Simulation summary

[LAK on r2SCAN geometries] amorphous InGaZnO4 with a low mass density of 4.75 g cm⁻³, In atom (bonded to 6 O at 2.07 to 2.56 Å), non-defective cell, melt-quench realization 3 (remark: such values missed their lab check, which had only other elements; a learned potential made the glass; the sign means little, as η is near 1): C_Q (e²qQ/h) of ¹¹⁵In = -233 MHz